LDA gives LiNbPtHg in F-43m a lowest Γ-point phonon frequency excluding acoustic modes (imaginary reported as negative) of 152.7 cm-1.
PBEsol gives CsNaSn2Cl6 in R3 a lowest Γ-point phonon frequency excluding acoustic modes (imaginary reported as negative) of 40.44 cm-1, a one-third of the trace of the high-frequency dielectric tensor of 4.034, an orientationally averaged refractive index in the long-wavelength limit of 2.009 and a n_e − n_o of -0.009.
AM05 gives Sc2Te in P4/nmm a lowest Γ-point phonon frequency excluding acoustic modes (imaginary reported as negative) of 75.73 cm-1.
HSE06 gives Sc3Ni2Zn in P4/mmm a lowest Γ-point phonon frequency excluding acoustic modes (imaginary reported as negative) of 91.10 cm-1.
HISS predicts that SrAgO2 in P4/mmm has a lowest Γ-point phonon frequency excluding acoustic modes (imaginary reported as negative) of 109.0 cm-1.
MACE-MPA-0 (machine-learned potential) predicts that L12 Pd3Sn in Pm-3m has a lowest Γ-point phonon frequency excluding acoustic modes (imaginary reported as negative) of 103.1 cm-1.
r²SCAN gives MgHg4S3Te2 in R3m a lowest Γ-point phonon frequency excluding acoustic modes (imaginary reported as negative) of 15.74 cm-1.
PBEsol gives NaBaSrO6I in R3 a lowest Γ-point phonon frequency excluding acoustic modes (imaginary reported as negative) of 73.99 cm-1, a one-third of the trace of the high-frequency dielectric tensor of 3.073, an orientationally averaged refractive index in the long-wavelength limit of 1.753 and a n_e − n_o of -0.061.